Calculated properties

Ti3GeC (Cmcm); vdW-DF2; DOS within ~0.2 eV of EF 0.657 states/eV per atom
CsIBr2 (cesium dibromoiodate(I)) (R-3m), (11-20) face, thickness t = 6.4 Å; rev-vdW-DF2; E_vac − E_CBM 4.34 eV
Mn2FeGa (P4/mmm), neutral Mn vacancy (V(Mn)), supercell of 32 atoms; DFT (PBEsol); average nearest-neighbor outward relaxation at the defect site -0.029 Å; displacement d_max of the most displaced host atom 0.135 Å
Zr2NbRh (P4/mmm), (110) face, thickness t = 4.7 Å; PET-OMAD-S (machine-learned potential); surface energy per unit area 1.55 J/m2
MgCd4SeTe4 (Cm), (010) face, thickness t = 9.1 Å; HSE06 hybrid DFT; calculated energy band gap 2.38 eV
YB6 (yttrium hexaboride) (Pm-3m), Na on the Y site (Na(Y)), 1/8 substitution; DFT (PBEsol) (remark: doubtful); ΔE_sub 1.53 eV
K2TlVSe4 (I-42m), (001) surface, 7.6 Å film; HSE06 hybrid DFT; ionisation energy 5.98 eV
HgZn2O3 (Fdd2), (010) face, thickness t = 15.3 Å; HSE06 hybrid DFT; E_vac − E_CBM 4.93 eV
Ti5Sn2 (C2/m), Sc on the Ti site (Sc(Ti)) (site 1 of 3), 1/20 substitution; DFT (PBEsol); ΔE_sub 0.05 eV
scheelite calcium wolframate, Te on the Ca site (Te(Ca)), 1/8 substitution; HISS; calculated maximum bandgap in the neighbourhood of the Fermi energy 3.246 eV; calculated E_gap (HOMO-LUMO) 2.390 eV
2H-niobium(IV) telluride, neutral Te-on-Nb antisite (Te(Nb)), supercell of 24 atoms, under tellurium-rich conditions; mBEEF (remark: doubtful: it includes the strain energy of another functional's geometry); ΔEf 1.23 eV
Pd2SnTe3Se3 (Cm), neutral Te vacancy (5-fold site), 27-atom cell, from the pure elements; HSE06 hybrid DFT (remark: doubtful: it includes the strain energy of another functional's geometry); ΔEf 0.09 eV
Pt4Si (P4/nmm), (100) surface, 3.9 Å film; DFT (PBEsol); E_vac − EF 5.28 eV
Fe2Ni7 (P-31m), Pd substituting for Ni (next to 6 Fe and 6 Ni), 1 in 21; r2SCAN meta-GGA; DOS within ~0.4 eV of EF 0.878 states/eV per atom; spin polarisation in the vicinity of the Fermi level -66.99 %; total magnetization of the cell 31.85 μB; largest local magnetic moment (spin contribution) 3.028 μB
Co2Al3 (P-3m1); r2SCAN meta-GGA; a-axis length 3.988 Å; length of lattice vector c 4.835 Å; density 4.958 g cm⁻³; mean nearest-neighbor separation 2.402 Å; avg. distance from Co to its 11 NNs 2.514 Å
MgScNiCu (F-43m), (110) face, thickness t = 8.8 Å; TASK; E_vac − EF 3.26 eV